Compound  System  Theory  Remark  ΔE<sub>B</sub>(Hf 4f7/2) relative to the substrate line [eV]  Initial-state part of BE(Hf 4f7/2) − BE(substrate Hf 4f7/2) [eV]  Relaxation contribution to the Hf 4f7/2 chemical shift with respect to the substrate peak [eV]
hydroxylated monoclinic HfO2(-111), with 2.3 terminal OH and 2.3 bridging OH per nm²  Hf atom (in C5H5Hf; bonded to 5 C, and to 3 O of the surface) of the adsorbed product of the step O-H* + (O)2Hf(C5H5)(NMe2)* → (O)3Hf(C5H5)* + HNMe2 (earlier: HfCp(NMe2)3 binds at O-H and loses NMe2 as HNMe2, then the grafted group loses NMe2 as HNMe2 to another O-H), coverage 0.76 per nm²  r²SCAN ΔSCF on r²SCAN+rVV10 geometries  its lab check passed, but had no case like this; the product may have lower forms; less sure for a transition metal in a compound  -0.08  -0.20  0.12